DFT results

When CoPtRu₂Al₄ (#99) is calculated with GGA-PBEsol, the ΔE$_{f}$ is -0.7 eV/atom.
We ran GGA-PBEsol on MnFePtNi (Pmmm) and found that its ΔE$_{f}$ is -0.2 eV/atom.
When C$_{4}$H$_{8}$CuN$_{2}$O$_{4}$ (P2$_{1}$/c) (at a pressure of 6 GPa) is calculated with PBEsol+SOC, the largest on-site spin moment is 0.578 μB and the largest absolute orbital contribution to an atom's magnetic moment is 0.047 μB.
We ran r2SCAN meta-GGA on UFeSn (P$\bar{6}$2m) (remark: doubtful) and found that its N(E) within ~0.2 eV of E$_{F}$ is 1.194 states/eV per atom, its spin polarization around the Fermi energy is 79.96 % and its largest on-site spin moment is 2.731 μB.
When Cr1 O3 Si1 (Pmma) (collinear up-up-down state) is calculated with rev-vdW-DF2, the largest on-site spin moment is 3.535 μB and the total energy with respect to the solution started from parallel spins is -82.51 meV per Cr atom.
We ran DD-RSH-CAM on C20H16Cl4Cu4N4 (P-1) and found that its calculated electronic band gap is 4.7 eV.
We ran MACE-MPA-0 (machine-learned potential) on InB$_{6}$As$_{3}$Sb$_{4}$ (R3m) and found that its ΔE$_{f}$ is 0.3 eV/atom.
We ran PBEsol+DMFT on TiPtAl$_{2}$ (P4/mmm) and found that its largest screened d-shell local moment in the paramagnetic phase is 0.166 μB, its largest instantaneous d-shell magnetic moment is 1.630 μB and its quasiparticle mass enhancement is 1.134.
When Rb2SrF2I2 (I4/mmm) is calculated with SevenNet-0 (machine-learned potential), the bulk modulus is 19 GPa.
When MoCu$_{3}$ (Pmmn) is calculated with GGA-PBEsol, the ΔE$_{f}$ is 0.3 eV/atom.
We ran r2SCAN meta-GGA on Y$_{8}$P$_{4}$TeSe$_{3}$ (Imm2) (at a pressure of 1 GPa) and found that its N(E) within ~0.4 eV of E$_{F}$ is 0.352 states/eV per atom.
We ran GGA-PBEsol on Sc$_{3}$HfN$_{4}$ (Cmmm) (-3% uniaxial strain parallel to [001]) and found that its N(E) within ~0.2 eV of E$_{F}$ is 0.137 states/eV per atom, its E$_{strain}$ is 14.50 meV per atom and its σ$_{uniaxial}$ (tensile > 0) is -13.79 GPa.